First-principles data

crystal; case; method; remark; co-adsorption energy of both molecules before reaction (negative if bound) [eV]
dimerized Ge(100)-(2×1) with one terminal Ge-H bond per dimer atom; etch step (*Ge)2(*GeH)Ge(OH) + H2O(g) + NH3(g) → (*Ge)2Ge(OH)2 + *GeH2 + NH3(g) (H2O breaking the Ge-Ge dimer bond, with NH3 as the proton's relay), periodic slab with a lateral area of 1.28 nm²; r2SCAN+rVV10; not checked against measurements; -1.02